First-principles data

crystal  space group  case  theory  result
Pt2Ni2SiGe3  Pm  +1.5% biaxial strain in the (010) plane  DFT-r2SCAN  longest distance from Si to its first shell of neighbours 2.887 Å; strain normal to the (010) plane -1.643 %
ordered Hf0.25Ti0.75Si  Pm  +1.2% biaxial strain in the (001) plane  DFT-PBE  longest distance from Si to its first shell of neighbours 2.855 Å; strain normal to the (001) plane -0.996 %
HgNiLaSi  Cmmm  +2% biaxial strain in the (001) plane  DFT-PBE  longest distance from Si to its first shell of neighbours 2.529 Å; strain normal to the (001) plane -2.028 %
Si8C5Ge3  Pm  at 10 GPa  DFT-r2SCAN  longest distance from Si to its first shell of neighbours 1.930 Å; change in volume -6.314 %
ordered Sn0.125Si0.875  Pm  -0.5% biaxial strain in the (001) plane  DFT-PBEsol  longest distance from Si to its first shell of neighbours 2.560 Å; strain normal to the (001) plane 0.286 %
CoTiSi  Pnma  +3% uniaxial strain along [010]  DFT-PBE  longest distance from Si to its first shell of neighbours 2.668 Å; mean transverse strain -0.895 %
Ni3RuSi4  Pm  +0.5% biaxial strain in the (001) plane  DFT-PBE  longest distance from Si to its first shell of neighbours 2.648 Å; strain normal to the (001) plane -0.415 %
NiIr2CoSi4  Pm  at 8 GPa  DFT-PBE  longest distance from Si to its first shell of neighbours 2.722 Å; change in volume -3.790 %
ordered Ge0.5Si0.5O2  Cmmm  +2% uniaxial strain along [100]  DFT-r2SCAN  longest distance from Si to its first shell of neighbours 1.836 Å; mean transverse strain -0.240 %
Si4GeC3  Cm  -0.75% uniaxial strain along [010]  DFT-PBE  longest distance from Si to its first shell of neighbours 2.120 Å; mean transverse strain 0.113 %
WGeSiO6  P2  -1.6% biaxial strain in the (010) plane  rev-vdW-DF2  longest distance from Si to its first shell of neighbours 1.677 Å; strain normal to the (010) plane 1.981 %
NiPtSi2  Pmc21  +2% biaxial strain in the (010) plane  DFT (LDA)  longest distance from Si to its first shell of neighbours 2.792 Å; strain normal to the (010) plane -1.906 %
PtHfSi  Pnma  -  DFT-PBEsol  longest distance from Si to its first shell of neighbours 2.819 Å
GeSi2N4  Pm  at 10 GPa  DFT-PBE  longest distance from Si to its first shell of neighbours 1.759 Å; change in volume -4.255 %
Ni2Pt4Ge2Si  Amm2  -  DFT-PBEsol  longest distance from Si to its first shell of neighbours 2.482 Å
ordered NiGe0.5Si0.5  Pmc21  -1.2% uniaxial strain along [100]  DFT-PBEsol  longest distance from Si to its first shell of neighbours 2.740 Å; mean transverse strain 0.534 %
ordered WGe0.5Si1.5  Amm2  -2.25% biaxial strain in the (001) plane  DFT-PBEsol  longest distance from Si to its first shell of neighbours 2.728 Å; strain normal to the (001) plane 1.012 %
Sn2GeSiO8  Pmmm  +0.8% uniaxial strain along [100]  DFT-PBE  longest distance from Si to its first shell of neighbours 1.951 Å; mean transverse strain -0.297 %
MoNbGe2Si2  F222  -2.25% uniaxial strain along [100]  DFT-r2SCAN  longest distance from Si to its first shell of neighbours 3.296 Å; mean transverse strain 0.582 %
ordered Hf0.5Ti0.5Si  Cmmm  at 20 GPa  DFT-PBEsol  longest distance from Si to its first shell of neighbours 2.838 Å; change in volume -11.14 %
ordered Si1.5Ge0.5C  Cc  -2.4% biaxial strain in the (001) plane  DFT-r2SCAN  longest distance from Si to its first shell of neighbours 1.975 Å; strain normal to the (001) plane 0.599 %
ordered TiSi0.75Ge0.25  Pmmm  -  DFT-PBEsol  longest distance from Si to its first shell of neighbours 2.862 Å
ordered TiSi0.5Ge0.5  Pmmm  -  DFT-PBE  longest distance from Si to its first shell of neighbours 2.921 Å
Pt4GeSi  C2/m  at 3 GPa  DFT-PBEsol  longest distance from Si to its first shell of neighbours 2.491 Å; change in volume -1.359 %
ordered Si0.5Ge0.5  P21/m  -1% biaxial strain in the (001) plane  DFT-PBEsol  longest distance from Si to its first shell of neighbours 2.399 Å; strain normal to the (001) plane 0.512 %
Ni4CoSi10  Immm  -  DFT-PBEsol  longest distance from Si to its first shell of neighbours 2.344 Å
ordered Si0.5Ge2.5N4  Pm  +1.5% biaxial strain in the (001) plane  DFT-r2SCAN  longest distance from Si to its first shell of neighbours 1.799 Å; strain normal to the (001) plane -1.194 %
Pd2Ni2GeSi3  Pm  -3.6% biaxial strain in the (010) plane  DFT-PBE  longest distance from Si to its first shell of neighbours 2.797 Å; strain normal to the (010) plane 5.512 %
ordered NiGe0.25Si0.75  Pm  at 8 GPa  DFT-PBE  longest distance from Si to its first shell of neighbours 2.691 Å; change in volume -4.505 %
Li8SiGeO8  Amm2  -  DFT-PBEsol  longest distance from Si to its first shell of neighbours 1.665 Å
ordered Hf0.125Ti0.875Si  Pm  -0.8% uniaxial strain along [100]  DFT-r2SCAN  longest distance from Si to its first shell of neighbours 2.831 Å; mean transverse strain 0.182 %
Si2CO6  C2  +2.4% uniaxial strain along [010]  DFT (LDA)  longest distance from Si to its first shell of neighbours 1.640 Å; mean transverse strain -0.655 %